With PBEsol ΔSCF on r2SCAN+rVV10 geometries, we obtain for a surface O atom (bonded to Si, and to Zr of the adsorbate; 0.2 Å below the adsorbate-free surface's top heavy atom) beside the adsorbed product of the step O-H* + ZrCp(NMe2)3 → O-Zr(C5H5)(NMe2)2* + HNMe2 on silanol-terminated SiO2 (α-cristobalite, (101) face) with 4.9 single ≡Si–OH sites per nm² (coverage = 0.61/nm2) (remark: its lab check passed, but had no case like this; the product may have lower forms) a core-level O 1s binding energy (from the vacuum level of the adsorbate-free surface, calibrated to one measured line) of 536.42 eV and a core-level O 1s binding-energy shift (relative to the substrate's own line) of -1.52 eV. With r2SCAN+rVV10, we obtain for Gd-substituted GaN in the zinc blende structure, with a Gd cation site fraction of 4.17% (fully relaxed, single Ga46Gd2N48 SQS) (remark: not checked against measurements) a lattice constant a of 4.523 Å. Calculations on Ru migration by the interstitial mechanism in BN [F-43m] (path: the lowest for long-range travel, charge +2) with r2SCAN meta-GGA (remark: not checked against measurements) yield a migration barrier at a hydrostatic volume change of -1.5% of 3.605 eV, a migration barrier at a hydrostatic volume change of +1.5% of 3.721 eV, a migration barrier at -2% biaxial strain in the (001) plane in the most favourable orientation of 3.407 eV, a migration barrier at +2% biaxial strain in the (001) plane in the most favourable orientation of 3.573 eV, a migration barrier at -1% strain under uniaxial stress along [110] in the most favourable orientation of 3.750 eV and a migration barrier at +1% strain under uniaxial stress along [110] in the most favourable orientation of 3.754 eV. Calculations on C14 MgZn2 (cell and coordinates from the r²SCAN meta-GGA) with LAK + Boltzmann transport with a constant mean free path (remark: the same calculation in r2SCAN missed its lab check) yield an apparent carrier density from the size of the mean Hall coefficient at 295 K of 1.46 ×10²² cm⁻³ and a Hall mobility at 295 K per nm of mean free path of 2.45 cm²/(V s). With transition-state theory on HSE06-D3(BJ)//r2SCAN+rVV10, we obtain for H2 adsorbed on a full inhibitor layer of butanethiol (bound by BuSH + OH* → C4H9S* + H2O; 3.1 per nm²) on amorphous Ta2O5 surface with an OH density of 4.7 nm⁻² (A = 1.27 nm², P = 10 Pa) (remark: r2SCAN+rVV10 missed its lab check on layers' densities and losses; one patch of a glass that a learned potential made; the slab has a lower form) a log10 of the equilibrium fractional coverage by the intact molecule, ignoring reactions (250 °C) of -8.7. Calculations on an In atom (bonded to 5 O; 3.72 Å from the defect) at an O vacancy holding one H (charge -1; as H on metal; the missing O was bonded to 3 In; nearest metals In at 1.4 Å, In at 2.1 Å, In at 2.3 Å, Zn at 2.9 Å and Zn at 3.3 Å) in amorphous In-Ga-Zn oxide (In:Ga:Zn = 4:2:3) with HSE06 on r2SCAN geometries (remark: such values missed their lab check, which had only other elements; a learned potential made the glass; it may ionize in a larger cell; metals trap two of the electrons, and in HSE06 such forms are almost never as stable as charge +1) yield a quadrupole coupling C_Q of ¹¹⁵In of 159 MHz. Calculations on the reaction C6H4N3* + H2 → benzotriazole + H* at a full inhibitor layer of benzotriazole (bound by benzotriazole + OH* → C6H4N3* + H2O; 3.6 per nm²) on amorphous Al2O3 surface with an OH density of 7.2 nm⁻² (A = 1.11 nm², P = 10 Pa) with transition-state theory on optB88-vdW//r2SCAN+rVV10 (remark: r2SCAN+rVV10 missed its lab check on layers' densities and losses; includes a surface proton's move; one patch of a glass that a learned potential made; other bonds change too; the slab has a lower form) yield a Arrhenius activation energy of the reaction from the adsorbed state (250 °C) of 1.75 eV and a log10 of the rate constant of the reaction from the adsorbed state in s⁻¹ (250 °C) of -6.1. Calculations on the reaction NH3(g) → NH2* + H* (dissociative adsorption) at the two atoms of the upper terrace's last dimer (bare Si and bare Si) on otherwise hydrogen-covered silicon (001)-(2×1) surface with SB steps in the rebonded configuration (cell cross-section 4.73 nm² parallel to the surface) with transition-state theory on HSE06-D3(BJ)//r2SCAN+rVV10 with a ωB97M-V cluster correction (remark: r2SCAN+rVV10 missed its lab check on barriers) yield a log10 of the rate of crossing the barrier in s⁻¹ (from the gas at 1 Torr, per free site, 600 °C) of 4.8, a log10 of the rate of crossing the barrier in s⁻¹ (from the gas at 1 Torr, per free site, 800 °C) of 4.4, a log10 of the rate of crossing the barrier in s⁻¹ (from the gas at 1 Torr, per free site, 1000 °C) of 4.2, a log10 of the rate constant of crossing the barrier in s⁻¹ (from the adsorbed state, 400 °C) of 7.3, a log10 of the rate constant of crossing the barrier in s⁻¹ (from the adsorbed state, 600 °C) of 8.6 and a log10 of the rate constant of crossing the barrier in s⁻¹ (from the adsorbed state, 800 °C) of 9.4. Calculations on antimony-doped Si3Ge (P-4m2) containing 7.5×10²⁰ cm⁻³ of substitutional Sb_Ge (6.25% of that sublattice) (chemically ordered alloy, periodic neutral impurities, r2SCAN lattice of the undoped host, spin-orbit coupling neglected) with r2SCAN meta-GGA (remark: the same calculation in HSE06 missed its lab check) yield an optical effective mass (undoped host with as many electrons in rigid bands) of 0.444 m_e and a unscreened plasma energy (undoped host with as many electrons in rigid bands) of 1.53 eV. Calculations on the decomposition of adsorbed Al(CH3CH(CH2)CH3)Br2 to surface-bound Al(CH3CH(CH2)CH3)Br and one Br adatom on the Al-terminated (110) surface of Al3Ta with optB88-vdW//rev-vdW-DF2 (remark: this method puts whole depositions too far uphill) yield a reaction energy (each species adsorbed separately) of 0.39 eV. With binary-encounter-Bethe (BEB) theory on Hartree-Fock orbitals with an ωB97M-V threshold, we obtain for gaseous CoOCl (name: chlorooxocobalt) (remark: not checked against measurements; its ionization threshold is unsure; Hartree-Fock's electronic state may differ from DFT's) a total electron-impact ionization cross section at 12 eV of 0.0719 Å², a total electron-impact ionization cross section at 15 eV of 0.804 Å², a total electron-impact ionization cross section at 20 eV of 2.33 Å², a total electron-impact ionization cross section at 30 eV of 4.49 Å², a total electron-impact ionization cross section at 50 eV of 6.45 Å² and a total electron-impact ionization cross section at 70 eV of 7.02 Å². Calculations on gaseous Ru(CO)3 (name: tricarbonylruthenium) with ωB97M-V//ωB97X-D3(BJ) (remark: not checked against measurements; unsure, as CCSD(T) disagrees) yield an adiabatic ionization energy of 7.16 eV. Calculations on a freestanding (-111)-oriented monoclinic Hf0.5Zr0.5O2 (P21/c) thin film with a thickness of 4 cation layers (clean surfaces, Hf and Zr occupying alternate lattice planes) with r2SCAN+rVV10 (remark: not checked against measurements) yield a mean cation Bader charge in cation layer 1 (counted from the surface, mean of both faces) of 2.63 e and a mean cation Bader charge in cation layer 2 (counted from the surface, mean of both faces) of 2.67 e. With HSE06 hybrid DFT, we obtain for an O vacancy with added H near the interface of SiO2 on Si(001) (model 2) (0.8 Å deep in Si, measured from interface 1) (remark: one site in one model; the passivant doesn't stay bonded at the defect; includes a wider rearrangement of the stack; not checked against measurements) a passivation reaction energy (negative if exothermic) exchanging atoms with H2 molecules (Fermi level at mid-gap of Si) of 0.55 eV. Calculations on a Fe-for-In substitution (Fe_In) in cubic InP [F-43m, No. 216] (dopant-favourable growth limit, (Δμ_Fe, Δμ_In) = (-0.25, 0) eV with respect to the elements) with r2SCAN+rVV10 with HSE06 band edges (remark: not checked against measurements) yield a formation energy with Fermi level at valence band top (charge 0) of 1.63 eV, a formation energy with Fermi level at valence band top (charge -1) of 2.54 eV, a formation energy with Fermi level at valence band top (charge -2) of 4.37 eV and a formation energy with Fermi level in mid gap of 1.63 eV. With HISS, we obtain for oxygen vacancy near the a-HfO2/a-Al2O3 interface (0.1 Å into the amorphous Al2O3 from interface 1, total charge +1, reaction: H in the O vacancy → the vacancy + H on a nearby anion) (remark: one path at one site in one model; not checked against measurements) a forward barrier of 2.28 eV, a reverse barrier of 0.18 eV and a reaction energy (final less initial state) of 2.10 eV. Calculations on interstitial oxygen just below the rhodium (110) surface (O: 1.6 at./nm², strongest-binding site 2.15–4.3 Å deep) with rev-vdW-DF2 yield a vibrational frequency of O in the fixed host (lowest of three modes) of 576 cm⁻¹, a vibrational frequency of O in the fixed host (middle of three modes) of 587 cm⁻¹ and a vibrational frequency of O in the fixed host (highest of three modes) of 616 cm⁻¹. Calculations on SiHF3 adsorbed on the Si-terminated NiSi2(111) surface with r2SCAN+rVV10//rev-vdW-DF2 (remark: the same calculation in rev-vdW-DF2 missed its lab check) yield an adsorption energy (negative if bound) of -0.23 eV and a formation energy (against HF(g), SiH4(g) and H2(g)) of -4.38 eV. Calculations on a 6-atom Cu cluster on Ge(100)-(2×1), with one H on each dimer atom (lowest form found, unreacted with the surface) with DFT (PBEsol) (remark: the same calculation in r2SCAN+rVV10 missed its lab check; an atom lies within the surface; includes the cost of raising sunken adatoms to the surface; a larger cell may hold a lower, longer shape; rests on an intact structure that is metastable against reacting with the surface) yield a binding energy per atom against isolated adatoms (positive if bound) of 0.70 eV and an energy to detach one atom as an isolated adatom of 1.07 eV. Calculations on a rutile TiO2 supercell (16 formula units) containing 2 interstitial H plus 1 Mg substituting for Ti (lowest arrangement found, stress-free, space group P-1, the ideal rutile cell's axes a ≤ b, single domain at 0 K and fixed strain) with r2SCAN+rVV10 with PBEsol's Born charges and ε∞ (remark: this method missed its lab check; the rutile cell can't hold a distortion that may lower it; functionals disagree over twofold along one direction; functionals disagree on whether it's polar; undoped rutile TiO2 comes out much too soft) yield a mean static permittivity of 194, a static permittivity along a of 111, a static permittivity along b of 136 and a static permittivity along c of 333. Calculations on a single N adatom on Ag(111) with transition-state theory on RPBE with r2SCAN+rVV10's prefactor (remark: the same calculation in r2SCAN+rVV10 missed its lab check on barriers) yield a rate per path of hopping in the easiest direction (25 °C) of 1.4e+08 s⁻¹, a rate per path of hopping in the easiest direction (100 °C) of 1.3e+09 s⁻¹, a rate per path of hopping in the easiest direction (250 °C) of 1.6e+10 s⁻¹ and a rate per path of hopping in the easiest direction (400 °C) of 6.7e+10 s⁻¹. With PBEsol ΔSCF on r2SCAN+rVV10 geometries, we obtain for a C atom (in C2H6Al; bonded to 3 H and Al, and to Mo of the surface) of the adsorbed product of the step AlMe3 → AlMe2* + Me* on clean (110) surface of molybdenum (coverage = 0.89/nm2) (remark: its lab check passed, but had no case like this; the product may have lower forms) a core-level C 1s binding energy (from the Fermi level, calibrated to one measured line) of 283.55 eV. Calculations on gaseous InMe(Me-amd)⁻ (singlet, anion of: (N,N'-dimethylacetamidinato)(methyl)indium) with ωB97X-D3(BJ) yield a In-C distance (center to ligand) of 2.277 Å, a In-N distance (center to ligand) of 2.417 Å, a smallest C-In-N angle of 90 degrees, a largest C-In-N angle of 91 degrees and a N-In-N angle of 55 degrees. With scalar-relativistic MP2, we obtain for an isolated Rb⁰–Ba⁰ atom pair (lowest-lying state found, measured from the free-atom dissociation limit) (remark: not checked against measurements) an interaction energy (0.4 Å apart) of 5523.9 eV, an interaction energy (0.45 Å apart) of 3941.6 eV, an interaction energy (0.6 Å apart) of 1706.0 eV, an interaction energy (0.7 Å apart) of 1014.9 eV, an interaction energy (0.8 Å apart) of 620.4 eV and an interaction energy (0.9 Å apart) of 402.3 eV.